DFT results

| Compound | Space group | Method | Result |
|---|---|---|---|
| rhombohedral NiPbSr3O6 | R-3c | HSE | computed least direct gap 2.18 eV; computed band gap with spin-orbit coupling 2.14 eV |
| tetragonal Rh2CsP2 | I4/mmm | r²SCAN | energy of formation -0.87 eV/atom |